When WF6 adsorbate on β-phase Si3N4(0001) with 6.0 Si-H and 6.0 NH nm⁻² (non-dissociative adsorption, θ = 0.67 nm⁻²) is calculated with r2SCAN+rVV10 (remark: the gap nearly closes, so it's sensitive to the cell and method), the deformation energy of the surface is 0.00 eV, the adsorbate deformation energy is 0.00 eV, the interaction energy (E_int) of the distorted fragments, adsorbate and surface is -0.35 eV and the nonlocal vdW term of the adsorption energy is -0.21 eV.

We ran r2SCAN+rVV10 on acetone adsorbed on Si(111), with one H on each top Si atom (non-dissociative adsorption, θ = 0.87 nm⁻²) (remark: at best metastable, as a reacted form is lower in r2SCAN+rVV10) and found that its deformation energy of the surface is 0.00 eV, its adsorbate deformation energy is 0.00 eV, its interaction energy (E_int) of the distorted fragments, adsorbate and surface is -0.23 eV and its nonlocal vdW term of the adsorption energy is -0.17 eV.

We ran r2SCAN+rVV10 on TaCl5 on α-cristobalite SiO2 (101) with 4.9 F per square nanometre (non-dissociative adsorption, θ = 0.61 nm⁻²) and found that its deformation energy of the surface is 0.04 eV, its adsorbate deformation energy is 0.17 eV, its interaction energy (E_int) of the distorted fragments, adsorbate and surface is -0.79 eV, its nonlocal vdW term of the adsorption energy is -0.39 eV, its change in vibrational zero-point energy (ZPE) due to adsorption is 0.02 eV and its highest harmonic wavenumber of the adsorbate is 425 1/cm.

We ran r2SCAN+rVV10 on enol acetylacetone adsorbed on clean Ag(111) (non-dissociative adsorption, θ = 0.87 nm⁻²) and found that its deformation energy of the surface is 0.01 eV, its adsorbate deformation energy is 0.02 eV, its interaction energy (E_int) of the distorted fragments, adsorbate and surface is -0.82 eV and its nonlocal vdW term of the adsorption energy is -0.50 eV.